First-principles data

compound & space group & theory & Voigt–Reuss–Hill shear modulus [GPa] & aggregate Young's modulus Y (VRH) [GPa] & elastic tensor component C$_{11}$ [GPa] & elastic tensor component C$_{12}$ [GPa] & elastic tensor component C$_{13}$ [GPa] & elastic tensor component C$_{33}$ [GPa] \\
\hline
InCu$_{2}$AgS$_{4}$ & I$\bar{4}$2m & PET-OMat-S (machine-learned potential) & 15.39 & 42.92 & 79.24 & 62.85 & 62.59 & 76.59 \\